Calculated properties

Task: estimate the PBEsol result for MoRh2Zn (space group #139).
Answer: θ_D from elastic constants 387.9 K

Task: estimate the PET-OMat-S (machine-learned potential) result for MAX-phase Mo2GaC (under uniaxial strain of +1% in the [1-100] direction) (remark: without LO-TO splitting).
Answer: ω_max(Γ) 580 cm-1

Task: estimate the PBE0-1/3 result for In7AlP8 (space group R3m) (on the lattice of In7AlAs8).
Answer: calculated minimum direct energy gap 2.024 eV

Task: estimate the EAM (force field) result for FeNi4 (space group #71) (biaxial ε_∥ = +3%, (100) plane).
Answer: lowest Γ-point phonon frequency excluding acoustic modes (imaginary reported as negative) 89.29 cm-1

Task: estimate the HSE06 result for YSc2GaN4 (space group #47) (at the lattice parameters of YSc2InN4).
Answer: calculated minimum direct energy gap 1.636 eV

Task: estimate the r²SCAN result for ordered Mg0.2Hg0.8Se (space group #160) (remark: without LO-TO splitting).
Answer: ω_max(Γ) 285 cm-1

Q: What does r²SCAN+D3(BJ)-ATM give for Cs2AuCuSe2 (space group #12)?
A: The static ε_r is 7.

Q: What does HSE12s give for VNi2Si2 (space group I4/mmm)?
A: The calculated band gap is 0.0 eV.